Computed values

Calculations on monoclinic Y6PTe3Se2 [#12] with r2SCAN+rVV10 yield a spectral width of the hyperbolic regime of 0.35 eV and a mean ε2 over 800–2500 nm (interband only, no Drude term) of 17. Calculations on Co6GeSi [P4/mmm] with DFT (r2SCAN) (remark: metallic, and in good metals electrons carry most of the heat) yield a K/μ of 2.14, a speed of sound (longitudinal) of 6.24 km/s, a shear sound velocity of 3.35 km/s, an average sound speed v_avg of 3.74 km/s, a Debye temp. of 497 K and a glass limit of κ_lat of 1.4 W/(m·K).